DFT results

Crystal & Symmetry & System & Functional & Remark & Result \\
\hline
F⁻ formation from gaseous CH$_{2}$FCF$_{3}$ by electron-induced ion-pair dissociation, leaving a rearranged CF$_{3}$CH$_{2}$⁺ fragment & - & parent molecule: 1,1,1,2-tetrafluoroethane & PBE0-D3(BJ)//ωB97X-D3(BJ) & not checked against measurements & thermochemical threshold energy at 0 K 10.31 eV \\
the gas-phase reaction Se(OEt)2 + H2O → Se(OH)(OEt) + EtOH & - & - & CCSD(T)//PBE0-D3(BJ) & not checked against measurements; the barrier from the reactants' complex may be much higher & activation enthalpy at 298 K (one step, from separated reactants) 126.2 kJ/mol \\
non-polar orthorhombic (Pbcn) HfO2 with La on 6.25% of the cation sites and F on 3.12% of the anion sites & - & stress-free, one quasi-random Hf30La2O62F2 cell & r2SCAN+rVV10 & - & volume per cation site 37.15 Å³ \\
(2×1)-reconstructed Si(100) with each dimer capped by one NH$_{2}$ and one H (NH$_{2}$ groups all on the same side of the row) & - & butanethiol adsorbed, 1.18 nm² periodic slab model & transition-state theory on optB88-vdW//r2SCAN+rVV10 & not checked against measurements & Arrhenius activation energy of molecular desorption (250 °C) 0.55 eV; log10 of the rate constant of molecular desorption in s⁻¹ (150 °C) 10.0; log10 of the rate constant of molecular desorption in s⁻¹ (250 °C) 11.2; log10 of the rate constant of molecular desorption in s⁻¹ (350 °C) 12.1; log10 of the rate constant of molecular desorption in s⁻¹ (450 °C) 12.6 \\
In-deficient site (V_In) with 2 H added, close to the a-HfO$_{2}$/a-In$_{3}$GaZn$_{2}$O$_{8}$ interface & - & in the amorphous In$_{3}$GaZn$_{2}$O$_{8}$, 3.2 Å away from interface 1 & DFT-HSE06 & one site in one model; includes a wider rearrangement of the stack; a broken-symmetry spin state; not checked against measurements & binding energy (positive if bound) relative to 2 free H atoms (charge +2 before and after) 8.74 eV; binding energy (positive if bound) relative to 2 free H atoms (Fermi level at the VBM of amorphous In3GaZn2O8) 9.08 eV \\
SiHN(C(CH$_{3}$)(NCH$_{3}$))(CH$_{3}$)* → SiN(C(CH$_{3}$)(NCH$_{3}$))(CH$_{3}$)* + H* on the Ir(111) surface & - & - & r2SCAN+rVV10//rev-vdW-DF2 & the same calculation in rev-vdW-DF2 missed its lab check & activation barrier from the adsorbed reactant 0.80 eV \\
InGaZnO$_{4}$ in a low-density amorphous state at 5.53 g/cm³ & - & O atom (neighbours Ga at 1.83 Å (which has 4 O), Zn at 2.02 Å (4 O), In at 2.11 Å (5 O); 2.98 Å from the defect) at interstitial H (charge -1; as H on metal; nearest metals Ga at 1.5 Å, Ga at 2.5 Å, Zn at 2.8 Å, Ga at 3.3 Å and Ga at 3.4 Å) & LAK ΔSCF on r2SCAN geometries & not checked against measurements; a learned potential made the glass; usually not the lowest form at this charge; includes a lasting rearrangement of the glass; without the cell's charged background, about 0.2 eV higher per unit of positive charge & core-level O 1s binding-energy shift (relative to its element's mean in the defect-free film) -0.03 eV \\
HfO$_{4}$Si & I4$_{1}$/amd, tetragonal & $\mathrm{F_{O}}$, charge +1, atom: Si with 3 O at 1.59 Å and 1 F at 1.68 Å, 1.7 Å from the defect & r2SCAN ΔSCF & such values missed their lab check; the frozen core may make Si's shifts 10 to 20% too large & core-level Si 2p binding-energy shift (relative to the perfect crystal) 1.31 eV; initial-state part of the Si 2p shift (relative to the perfect crystal) 1.18 eV; final-state (screening) part of the Si 2p shift (relative to the perfect crystal) 0.13 eV \\